Calculated properties

compound, case, functional, remark, result
melt-quenched amorphous InGaZnO4 (quench rate 3 K/ps), "O atom (bonded to 2 In, 1 Ga and 1 Zn; 2.96 Å from the defect) at an O vacancy with one H 2.3 Å away (charge -1; as H on metal; the missing O was bonded to 2 In and 1 Ga; the metals nearest to the vacant site are Ga at 1.4 Å, In at 1.8 Å, In at 2.2 Å, Ga at 3.3 Å and Zn at 3.5 Å)", HSE06 on r2SCAN geometries, "such values missed their lab check; a learned potential made the glass; metals trap two of the electrons, and in HSE06 such forms are almost never as stable as charge +1", quadrupole coupling C_Q of ¹⁷O -2.67 MHz
"hydroxylated monoclinic ZrO2(-111), with 4.5 bridging OH per nm²", "C atom (bonded to H, C and 2 Co) of intact adsorbed dicobalt hexacarbonyl tert-butylacetylene, coverage 0.75 per nm²", r2SCAN+rVV10, "at best metastable, as a reacted form is lower", bond length C-H 1.08 Å; bond length C-C 1.34 Å; shortest bond length C-Co 1.94 Å; longest bond length C-Co 1.96 Å; height above the adsorbate-free surface's top heavy atom 1.8 Å
reaction MoH2Cp2* → MoHCp2* + H* on Mo(321) precovered with 1.8 (Cp) per nm², slab area 1.67 × 10⁻¹⁴ cm² per cell, harmonic transition-state theory on r2SCAN+rVV10//rev-vdW-DF2, "the same calculation in rev-vdW-DF2 missed its lab check on clean surfaces' barriers; any barrier to entering the layer is left out; may be too fast, as any rise to the separated fragments isn't counted", "log10 of the reaction probability per collision from the gas (300 °C, if the layer doesn't block it) 0.0"
non-crystalline Ga2O3, "Ga atom (bonded to 4 O; 3.18 Å from the defect) at interstitial H (charge -1; as H on metal; nearest metals Ga at 1.7 Å, Ga at 1.8 Å, Ga at 2.6 Å, Ga at 2.9 Å and Ga at 3.2 Å)", r²SCAN, "not checked against measurements; a learned potential made the glass; usually not the lowest form at this charge; without the cell's charged background, about 0.2 eV higher per unit of positive charge; with the core hole its sign may differ", initial-state Ga 1s binding-energy shift (relative to its element's mean in the defect-free film) -0.05 eV; initial-state Ga 1s binding-energy shift (relative to the same atom without the defect) 0.15 eV